With MACE-MPA-0 (machine-learned potential), we obtain for Pt3Ag2Cu2 (space group C2/m) a polycrystalline shear modulus in the Voigt-Reuss-Hill approximation of 45.28 GPa, an E_VRH of 123.0 GPa, a Poisson's ratio (Hill) of 0.358, an aggregate compressional wave velocity VP of 3.775 km/s, a polycrystalline shear wave velocity of 1.776 km/s and a θD^el of 239.5 K.
Calculations on RbCaSbBr6 (space group P312) with GGA-PBEsol yield a polycrystalline shear modulus in the Voigt-Reuss-Hill approximation of 3.99 GPa, an E_VRH of 10.66 GPa, an elastic modulus C11 of 22.90 GPa, an elastic modulus C12 of 13.83 GPa and an elastic modulus C13 of 8.15 GPa.
With PET-MAD-S 1.6 (machine-learned potential), we obtain for ScPt5Sb (space group P4/mmm) a polycrystalline shear modulus in the Voigt-Reuss-Hill approximation of 59.42 GPa, an E_VRH of 157.7 GPa, an elastic modulus C11 of 229.2 GPa, an elastic modulus C12 of 120.2 GPa, an elastic modulus C13 of 113.0 GPa and an elastic modulus C33 of 219.5 GPa.
With SevenNet-0 (machine-learned potential), we obtain for Li3BiO4 (space group I4/mmm) a polycrystalline shear modulus in the Voigt-Reuss-Hill approximation of 62.76 GPa, an E_VRH of 148.8 GPa, an elastic modulus C11 of 206.0 GPa, an elastic modulus C12 of 40.00 GPa, an elastic modulus C13 of 35.19 GPa and an elastic modulus C33 of 108.5 GPa.